* orthorhombic lanthanum tantalate, point defect Cd$_\text{Ta}$, 1 of 4 replaced: r2SCAN M$_{tot}$ per cell 3 μ_B, largest local magnetic moment (spin contribution) 0.774 μ_B
* Ba$_3$Y$_2$MoO$_9$ (P$\bar{3}$m1, No. 164), point defect Y$_\text{Ba}$ (q = 0) (site 1 of 2), 30 atoms/cell: LDA (remark: doubtful) M$_{tot}$ per cell 0.391 μ_B, largest local magnetic moment (spin contribution) 0.134 μ_B
* BeHgS2 (I-42d), Ag substituting for Be, 1 in 8: WC (remark: doubtful) M$_{tot}$ per cell 0.245 μ_B, largest local magnetic moment (spin contribution) 0.044 μ_B
* TiSn2Pt2Se10 (P3m1), Sb substituting for Pt (site 1 of 2), 1 in 6: rVV10 (remark: doubtful) M$_{tot}$ per cell 0.327 μ_B, largest local magnetic moment (spin contribution) 0.023 μ_B
* Ga$_5$Al$_3$As$_4$Sb$_4$ (Cm, No. 8), point defect Sn$_\text{Sb}$ (site 1 of 4), 1 of 8 replaced: HSE06 (remark: doubtful) M$_{tot}$ per cell 0.000 μ_B, largest local magnetic moment (spin contribution) 0.000 μ_B
* CsMnTe$_2$ (P$\bar{1}$, No. 2), point defect Cd$_\text{Mn}$, 1 of 8 replaced: r2SCAN+rVV10 (remark: doubtful: the moment doesn't fit the electron count, so bands are partly filled on this k-mesh) M$_{tot}$ per cell 3.833 μ_B, largest local magnetic moment (spin contribution) 4.102 μ_B
* delafossite AgInO2 (R-3m), Au substituting for In, 1 in 7: TASK M$_{tot}$ per cell 2 μ_B, largest local magnetic moment (spin contribution) 0.865 μ_B
* Ba$_3$Ru$_2$O$_7$ (I4/mmm, No. 139), point defect V$_\text{Ba}$ (q = 0) (9-fold site), 24 atoms/cell: HSE06 (remark: doubtful) M$_{tot}$ per cell 10.11 μ_B